Computed values

With DFT (r2SCAN), we obtain for BaMgAsCl (space group P4/nmm) a theoretical density of 4.078 g/cm3, a nearest-neighbor distance averaged over all atoms of 2.888 Å, a unit cell dimension a of 4.636 Å, a unit-cell edge length c of 10.31 Å and an avg. NN distance at the Cl site (4 neighbors) of 3.053 Å.
With hybrid DFT (HSE06), we obtain for Bi<sub>4</sub>O<sub>4</sub>TeS (space group Cmmm) a theoretical density of 9.309 g/cm3, a nearest-neighbor distance averaged over all atoms of 2.515 Å, a unit cell dimension a of 5.518 Å, a b-axis lattice constant of 12.41 Å, a unit-cell edge length c of 5.519 Å and an average distance from Te to its 22 nearest neighbors of 3.648 Å.
With DFT (PBEsol), we obtain for Ta3Ga2 (space group P4/mbm) a theoretical density of 13.98 g/cm3, a nearest-neighbor distance averaged over all atoms of 2.548 Å, a unit cell dimension a of 6.830 Å, a unit-cell edge length c of 3.475 Å and a Ga-site bond distance averaged over the first neighbor shell of 2.432 Å.
Calculations on PbHgSn<sub>2</sub>Se<sub>4</sub> (space group C2/m) with DFT (PBEsol) yield a theoretical density of 7.690 g/cm3, a nearest-neighbor distance averaged over all atoms of 2.898 Å, a unit cell dimension a of 13.78 Å, a b-axis lattice constant of 4.180 Å, a unit-cell edge length c of 7.285 Å and a β (conventional cell) of 98.46 deg.
Calculations on Ca2Cu4SeS3 (space group Cm) with hybrid DFT (HSE06) yield a theoretical density of 4.679 g/cm3, a nearest-neighbor distance averaged over all atoms of 2.485 Å, a unit cell dimension a of 14.87 Å, a b-axis lattice constant of 3.977 Å, a unit-cell edge length c of 6.896 Å and a β (conventional cell) of 117.5 deg.
Calculations on TlAl<sub>3</sub>P<sub>4</sub> (space group P3m1) with DFT (r2SCAN) yield a theoretical density of 3.845 g/cm3, a nearest-neighbor distance averaged over all atoms of 2.396 Å, a unit cell dimension a of 3.953 Å, a unit-cell edge length c of 13.06 Å and an avg. NN distance at the Tl site (4 neighbors) of 2.542 Å.
Calculations on ZrSn<sub>3</sub>Te<sub>7</sub>Se (space group Pm) with rVV10 yield a theoretical density of 6.023 g/cm3, a nearest-neighbor distance averaged over all atoms of 2.936 Å, a unit cell dimension a of 5.983 Å, a b-axis lattice constant of 8.706 Å, a unit-cell edge length c of 7.538 Å and a β (conventional cell) of 94.66 deg.
Calculations on YAlV2O8 (space group I-4) with DFT (r2SCAN) yield a theoretical density of 4.538 g/cm3, a nearest-neighbor distance averaged over all atoms of 1.794 Å, a unit cell dimension a of 4.779 Å, a unit-cell edge length c of 11.08 Å and an avg. NN distance at the Al site (8 neighbors) of 2.157 Å.
Calculations on Ti5Ag3 (space group P-4m2) with DFT (r2SCAN) yield a theoretical density of 6.924 g/cm3, a nearest-neighbor distance averaged over all atoms of 2.612 Å, a unit cell dimension a of 5.049 Å, a unit-cell edge length c of 5.296 Å and an Ag-site bond distance averaged over the first neighbor shell of 2.908 Å.
With DFT (r2SCAN), we obtain for In2GaAlSb4 (space group P3m1) a theoretical density of 5.253 g/cm3, a nearest-neighbor distance averaged over all atoms of 2.726 Å, a unit cell dimension a of 4.477 Å, a unit-cell edge length c of 14.81 Å and an avg. NN distance at the Sb site (4 neighbors) of 2.755 Å.
With DFT (r2SCAN), we obtain for InNiO<sub>2</sub> (space group C2/m) a theoretical density of 7.029 g/cm3, a nearest-neighbor distance averaged over all atoms of 2.028 Å and an average distance from Ni to its 6 nearest neighbors of 1.967 Å.
Calculations on HfZrSi (space group Ima2) with DFT (r2SCAN) yield a theoretical density of 8.686 g/cm3, a nearest-neighbor distance averaged over all atoms of 2.743 Å, an average distance from Hf to its 15 nearest neighbors of 3.192 Å and an average distance from Zr to its 15 nearest neighbors of 3.192 Å.
With DFT (r2SCAN), we obtain for Cd2YSi2 (space group I4/mmm) a theoretical density of 5.954 g/cm3, a nearest-neighbor distance averaged over all atoms of 2.665 Å, a unit cell dimension a of 4.162 Å, a unit-cell edge length c of 11.91 Å and an avg. NN distance at the Cd site (8 neighbors) of 2.854 Å.
With hybrid DFT (HSE06), we obtain for NaLaTi2O6 (space group C2/m) a theoretical density of 3.688 g/cm3, a nearest-neighbor distance averaged over all atoms of 1.940 Å, a unit cell dimension a of 10.83 Å, a b-axis lattice constant of 5.401 Å, a unit-cell edge length c of 5.834 Å and a β (conventional cell) of 111.1 deg.
With DFT (r2SCAN), we obtain for MgHfFe<sub>4</sub> (space group F-43m) a theoretical density of 8.328 g/cm3, a nearest-neighbor distance averaged over all atoms of 2.597 Å, a unit cell dimension a of 6.979 Å and an avg. NN distance at the Hf site (16 neighbors) of 2.924 Å.
Calculations on KCd<sub>2</sub>InTe<sub>4</sub> (space group I-42m) with DFT (r2SCAN) yield a theoretical density of 4.723 g/cm3, a nearest-neighbor distance averaged over all atoms of 2.883 Å, a unit cell dimension a of 7.185 Å, a unit-cell edge length c of 12.11 Å and an average distance from Te to its 3 nearest neighbors of 2.859 Å.
With DFT (r2SCAN), we obtain for La2PtCuZn4 (space group Amm2) a theoretical density of 8.491 g/cm3, a nearest-neighbor distance averaged over all atoms of 2.674 Å, a unit cell dimension a of 7.246 Å, a b-axis lattice constant of 4.334 Å, a unit-cell edge length c of 9.939 Å and an avg. NN distance at the Pt site (9 neighbors) of 2.779 Å.
Calculations on YAuTe<sub>2</sub> (space group R-3m) with DFT (r2SCAN) yield a theoretical density of 6.019 g/cm3, a nearest-neighbor distance averaged over all atoms of 2.693 Å, a unit cell dimension a of 4.531 Å and a unit-cell edge length c of 25.19 Å.
Calculations on YNb2Ni2 (space group I4/mmm) with DFT (r2SCAN) yield a theoretical density of 7.303 g/cm3, a nearest-neighbor distance averaged over all atoms of 2.560 Å, a unit cell dimension a of 3.994 Å, a unit-cell edge length c of 11.18 Å and an avg. NN distance at the Nb site (4 neighbors) of 2.592 Å.
Calculations on Pb3CdTeS3 (space group Pmmm) with DFT (r2SCAN) yield a theoretical density of 7.257 g/cm3, a nearest-neighbor distance averaged over all atoms of 2.883 Å, a unit cell dimension a of 4.189 Å, a b-axis lattice constant of 6.102 Å, a unit-cell edge length c of 8.574 Å and an average distance from S to its 6 nearest neighbors of 2.983 Å.
With DFT (r2SCAN), we obtain for Pb<sub>7</sub>Ge<sub>4</sub>Si (space group P3m1) a theoretical density of 7.399 g/cm3, a nearest-neighbor distance averaged over all atoms of 2.743 Å, a unit cell dimension a of 4.283 Å, a unit-cell edge length c of 24.99 Å and an avg. NN distance at the Pb site (4 neighbors) of 2.950 Å.
With DFT (r2SCAN), we obtain for SnHf<sub>2</sub>SiO<sub>8</sub> (space group C2/m) a theoretical density of 7.871 g/cm3, a nearest-neighbor distance averaged over all atoms of 1.905 Å, a unit cell dimension a of 9.203 Å, a b-axis lattice constant of 6.159 Å, a unit-cell edge length c of 4.703 Å and a β (conventional cell) of 90.22 deg.
With HSE06+D3, we obtain for CaAsS<sub>3</sub> (space group R-3) a theoretical density of 2.722 g/cm3, a nearest-neighbor distance averaged over all atoms of 2.293 Å, a unit cell dimension a of 6.623 Å, a unit-cell edge length c of 20.34 Å and an average distance from As to its 4 nearest neighbors of 2.214 Å.
With DFT (PBEsol), we obtain for Zr<sub>4</sub>CoPd (space group P4/mmm) a theoretical density of 7.928 g/cm3, a nearest-neighbor distance averaged over all atoms of 2.807 Å, a unit cell dimension a of 3.228 Å, a unit-cell edge length c of 10.66 Å and a Zr-site bond distance averaged over the first neighbor shell of 3.075 Å.